Computed values

DFT (PBE) gives SiGe7 in P-43m an enthalpy of mixing ΔH_mix with respect to pure Fd-3m germanium and Fd-3m silicon of 11.39 meV per atom.